Simulation summary

* ordered GeS0.4Se0.4Te0.2 (R3m, No. 160): DFT-PBEsol CBM effective mass 0.13 mₑ